DFT results

At the HSE06 (relaxed in HSE06) level, interstitial Cl in non-crystalline In-Ga oxide of metal ratio In:Ga = 1:2 (at a site where it rests at charge -1 as a chloride ion, with Cl bonded to Ga at 2.18 Å, Fermi level at the conduction band minimum, against ½Cl2) (remark: a learned potential made the glass; not checked against measurements; one site in one model; includes a lasting rearrangement of the glass) shows a formation energy (charge -1) of -0.67 eV.

At the r2SCAN+rVV10 level, Sc,Cl-codoped polar orthorhombic ZrO₂ (Pca2₁) with Sc on 3.12% of cation sites and Cl on 1.56% of anion sites (zero external stress, single Zr₃₁ScO₆₃Cl SQS cell, concerted ferroelectric switching by O migration across the cation layers via Pbcm) (remark: this method missed its lab check; real films switch at far lower fields) shows an intrinsic coercive field from the path's steepest slope (forward) of 12.4 MV/cm and an intrinsic coercive field from the path's steepest slope (backward) of 12.4 MV/cm.

At the PBEsol at r2SCAN's lattice level, O at an interstitial site adjacent to a C self-interstitial (Oᵢ–Cᵢ) in 4H-SiC (4H polytype, charge -1, Cs symmetry, local vibrational mode: the 3rd highest of 5 found about its light atoms, shared by the defect's C and O) (remark: may lie within the host's longitudinal optical band) shows a harmonic wavenumber of 1039 cm-1.

According to rev-vdW-DF2, a single Pd_Sc defect 2.6 Å beneath the Sc-terminated ScSi(010) surface (cell axes ordered c < a < b) has a height of Pd above the clean surface's top atoms of -2.98 Å, a displacement of Pd from the lattice site of 0.49 Å, a distance from Pd to the nearest Si of 2.46 Å, a Bader charge of Pd of -0.66 e and a largest displacement of a host atom of 0.16 Å.